MACE-MPA-0 (machine-learned potential) predicts that Ge3SiZr8 in P422 has an E_form of -0.74 eV per atom.

r²SCAN+D3(BJ) gives V2TeSe3 in P-3m1 an E_form of -0.72 eV per atom.

HSE06 gives C4CaCdN4S4 in C2 an E_form of -0.15 eV per atom.

PBEsol predicts that intermetallic TaNbMo in Imma has an E_form of 0.04 eV per atom.

LAK predicts that intermetallic MgAgIn in F-43m has an E_form of -0.01 eV per atom.

rev-vdW-DF2 gives the scandium gallium nitride Sc3GaN in Pm-3m an E_form of -1.26 eV per atom.

SCAN gives AsNa4PZn in R3m (remark: doubtful: it includes the strain energy of another functional's geometry) an E_form of -0.50 eV per atom.

HSE06 predicts that Al3As2InSb2 in R3m has an E_form of -0.36 eV per atom.

r2SCAN gives the silver gallium germanide AgGaGe5 in P4/mmm an E_form of 0.44 eV per atom.

r2SCAN gives Fe3GaIn2Ir3Ti3 in Imm2 an E_form of -0.41 eV per atom.

LDA gives intermetallic IrCuAl2 in P6_3mc an E_form of -0.52 eV per atom.

r2SCAN gives Mn2GeSe4 in I-42m (remark: doubtful: it relaxed to a cell whose proportions differ from the given one's by over 8%) an E_form of -0.68 eV per atom.

rVV10 gives SnSSe in P3m1 an E_form of -0.39 eV per atom.

MS-PBEl predicts that TaRhFe in P63/mmc has an E_form of -0.25 eV per atom.

r²SCAN+SOC predicts that AgGa2IS3 in Cm has an E_form of -0.69 eV per atom.

vdW-DF2 gives intermetallic ZrIrCoAl in F-43m an E_form of -0.78 eV per atom.